With PBEsol, we obtain for In2BiTe in P4/mmm a density of 7.98 g/cm³, an energy above competing phases of 24 meV/atom and a states at Fermi level of 0.39 per eV per atom.

Calculations on Li3Ti5O8 in C2 with r2SCAN yield a bulk modulus of 190 GPa.

With r2SCAN, we obtain for Pt3Al4Si4 in Ibam a net magnetic moment of 0.00 μB/atom.

With Boltzmann equation in PET-MAD, on a structure that the potential relaxed and DFT didn't, with Zn's mass set to 27, we obtain for ZnAl4As4Se in R3m (temperature: 300, mass of: Zn, mass: 27.0) a share of the lattice thermal conductivity that is tunnelling between modes at 300 K by the Boltzmann equation in a learned potential, with one element's mass changed of 0.44 %, a share of the heat-carrying phonons' scattering that is by four-phonon collisions at 300 K by the Boltzmann equation in a learned potential, with one element's mass changed of 14.2 %, a free path beyond which half of the heat is carried at 300 K by the Boltzmann equation in a learned potential, with one element's mass changed of 290.1 nm, a lattice thermal conductivity along a at 300 K by the Boltzmann equation in a learned potential, with one element's mass changed of 43.31 W/(m K), a lattice thermal conductivity along b at 300 K by the Boltzmann equation in a learned potential, with one element's mass changed of 43.31 W/(m K) and a lattice thermal conductivity along c at 300 K by the Boltzmann equation in a learned potential, with one element's mass changed of 33.56 W/(m K).

With r2SCAN, we obtain for CuIn3Se5 in P1 an electronic permittivity by r2SCAN of 8.56.

With r²SCAN+rVV10, we obtain for In2PTe in P-3m1 a shear modulus of 18 GPa and a Young's modulus of 47 GPa.

Calculations on RbNbO3 (rubidium niobate) in R3m (no spin) with r²SCAN+rVV10 yield a theoretical least direct gap of 3.72 eV.

Calculations on LiScAl2 in Fm-3m with r²SCAN+rVV10 yield a density of 2.49 g/cm³, an energy above competing phases of 147 meV/atom, a cohesive energy of 3.58 eV/atom and a states at Fermi level of 0.29 per eV per atom.

With HSE06, we obtain for NaNbO2 in P-6m2 (temperature: 300) a lattice thermal conductivity along c at 300 K by the Boltzmann equation in HSE06 of 9.85 W/(m K).

Calculations on the (001) surface of Li5CaLaTe2 in P4/nmm with r2SCAN yield a work function of 3.29 eV.

Calculations on PtI2 in R-3 with r²SCAN's bands fitted to HSE06's (with spin-orbit coupling) yield a band gap of the bands used, in HSE06 with spin-orbit coupling of 1.87 eV.

With r²SCAN+rVV10, we obtain for the (113) surface of AlSb (aluminum antimonide) in P-421m a surface energy of 0.68 J/m2.

With HSE06, we obtain for BaLaThCuAu2Bi4 in Cc a theoretical band gap of 0.47 eV.

Calculations on CsZn2P2 in I4/mmm with r2SCAN yield a density of 4.54 g/cm³, an energy above competing phases of 70 meV/atom, a cohesive energy of 2.48 eV/atom and a states at Fermi level of 0.37 per eV per atom.

Experimentally, MoF3 (VF3 type, rhombohedral, R-3c) has a density of 4.64 g/cm³ (powder, directly observed density, not X-ray). With r²SCAN+U, we obtain for MoF3 (molybdenum trifluoride) in R32 a density of 4.33 g/cm³ and an energy above competing phases of 107 meV/atom.

Calculations on BaLaScZrO6 in P21 with r2SCAN yield a theoretical band gap of 4.33 eV.

Calculations on Sn2As3P in Imm2 (temperature: 300) with r²SCAN+rVV10 yield a lattice thermal conductivity in its best direction at 300 K by the Boltzmann equation in r2SCAN of 8.71 W/(m K), a mean lattice thermal conductivity with one isotope of each element at 300 K by the Boltzmann equation in r2SCAN of 6.57 W/(m K), a share of the heat-carrying phonons' scattering that is by four-phonon collisions at 300 K by the Boltzmann equation in r2SCAN of 11.0 %, a free path beyond which half of the heat is carried at 300 K by the Boltzmann equation in r2SCAN of 169.9 nm, a lattice thermal conductivity along a at 300 K by the Boltzmann equation in r2SCAN of 8.71 W/(m K) and a lattice thermal conductivity along b at 300 K by the Boltzmann equation in r2SCAN of 8.25 W/(m K).

Calculations on Mg10Cr3S13 in R3 with HSE06 yield a theoretical band gap of 1.62 eV.

With r2SCAN, we obtain for the (100) surface of In3Se2S2 in C2/m a surface energy of 0.16 J/m2.

Calculations on FeCoNi2 in I4/mmm with r2SCAN yield a density of 8.89 g/cm³, an energy above competing phases of 28 meV/atom, a cohesive energy of 4.76 eV/atom and a states at Fermi level of 0.58 per eV per atom.

Calculations on Pt7S8 in Pmmm with r²SCAN+rVV10 yield a net magnetic moment of 0.00 μB/atom.

Calculations on LaZnSb2 in P21/c with optB86b-vdW yield a theoretical band gap of 0.00 eV.

Calculations on PtGeIrAsS2 in Pca21 with HSE06 yield a least vertical distance from the electrons' band to the next, near its edge, in HSE06, up to 5 eV of 0.16 eV.

With r²SCAN+U, we obtain for Mg2P2O7 (magnesium pyrophosphate) in Fdd2 (no spin) a formation energy of -2.85 eV/atom.